Computed values

Task: estimate the DFT-HSE06 result for interstitial H near the Si(001)/Si2N2O interface (z = 0.8 Å into a-Si2N2O (z = 0 at interface 1), nearest bonded atoms 1 Si at q = +1 and 1 Si at q = -1) (remark: one site in one model; includes a wider rearrangement of the stack; this method missed its lab check).
Answer: ε(+1/0) − E_VBM, Si 0.65 eV, energy from the +1/0 defect level up to the conduction band minimum of silicon 0.47 eV, +1/0 CTL referenced to the VBM of amorphous Si2N2O 2.18 eV, EC − Et (+1/0, a-Si2N2O) 2.83 eV, ε(0/-1) − E_VBM, Si 0.93 eV and energy from the 0/-1 defect level up to the conduction band minimum of silicon 0.20 eV

Task: estimate the HISS result for a Si vacancy near the Al2O3/Si(001) interface (1.8 Å into the Si from interface 2, the lower (001) face of Si against Al2O3, at a site bonded to 4 Si) (remark: one site in one model; a nearby site is lower; a lower state of another sort isn't counted; the defect moves or rebonds away from this site; includes a wider rearrangement of the stack; the carrier is trapped on other atoms nearby; the same calculation in HSE06 missed its lab check).
Answer: ε(0/-1) − E_VBM, Si 1.30 eV

Task: estimate the HISS result for N on Si's site with added H near the interface of SiO2 on Si(001) (model 2) (0.8 Å into the amorphous SiO2 from interface 1) (remark: one site in one model; a metastable level in HSE06; includes a wider rearrangement of the stack; its rebonding leaves an atom further out short of a bond; its depth differs with its charge; the same calculation in HSE06 missed its lab check).
Answer: ε(+2/+1) − E_VBM, Si 0.18 eV

Task: estimate the DFT-HSE06 result for a Si vacancy near the interface of HfO2/SiO2 on Si(110) (4.4 Å into the Si from interface 1, the upper (110) face of Si against SiO2, at a site bonded to 4 Si) (remark: one site in one model; a nearby site is lower; a lower state of another sort isn't counted; this method missed its lab check).
Answer: ε(+1/0) − E_VBM, Si 0.02 eV, energy from the +1/0 defect level up to the conduction band minimum of silicon 1.10 eV, +1/0 CTL referenced to the VBM of amorphous SiO2 3.57 eV, EC − Et (+1/0, a-SiO2) 3.90 eV, +1/0 CTL referenced to the VBM of amorphous HfO2 2.89 eV and EC − Et (+1/0, a-HfO2) 2.66 eV

Q: What does HISS give for a V_Si–H complex near the interface of HfO2 on Si(001) (3.1 Å below the upper HfO2/Si(001) interface (interface 1), in the Si) (remark: one site in one model; the passivant doesn't stay bonded at the defect; includes a wider rearrangement of the stack; the defect moves or rebonds away from this site; its depth differs with its charge; the same calculation in HSE06 missed its lab check)?
A: The ε(+2/+1) − E_VBM, Si is 1.02 eV, the ε(+2/0) − E_VBM, Si is 1.07 eV and the ε(+1/-1) − E_VBM, Si is 1.10 eV.

Task: estimate the DFT-r2SCAN result for a Si vacancy near the Si4O5N2/Si(001) interface (1.0 Å on the Si side of interface 1, site with 1 O and 3 Si bonded neighbours) (remark: one site in one model; one charge is only metastable; a nearby site is lower; a lower state of another sort isn't counted; not converged with the cell's size; the same calculation in HSE06 missed its lab check).
Answer: ε(-1/-2) − E_VBM, Si 1.18 eV

Task: estimate the DFT-HSE06 result for an O vacancy near the interface of Hf0.5Zr0.5O2/SiO2 on the Si(001) substrate (4.6 Å into the amorphous Hf0.5Zr0.5O2 from interface 2, the first interface of SiO2 with Hf0.5Zr0.5O2, at a site bonded to 2 Hf + 1 Zr) (remark: one site in one model; one charge is only metastable; the glass itself may hold the carrier; a nearby site is lower; a lower state of another sort isn't counted; not converged with the cell's size; a lower structure may be missing; this method missed its lab check).
Answer: ε(+2/0) − E_VBM, Si 1.31 eV, energy from the +2/0 defect level up to the conduction band minimum of silicon -0.19 eV, +2/0 CTL referenced to the VBM of amorphous SiO2 4.79 eV, EC − Et (+2/0, a-SiO2) 2.69 eV, +2/0 CTL referenced to the VBM of amorphous Hf0.5Zr0.5O2 4.48 eV and EC − Et (+2/0, a-Hf0.5Zr0.5O2) 0.82 eV